Computed values

LiMn₂FeO₄ (space group I4̄2m, no. 121)
functional: r2SCAN+U
maximum magnetic moment on an individual atom: 3.96 μ_B
magnetization: 0.60 T
min(E_non-FM) − E_FM: -239 meV per magnetic atom

Mn₅Si₃ (space group P6₃/mcm, no. 193)
functional: DFT-PBEsol
net magnetic moment μ: 0.0 μB/atom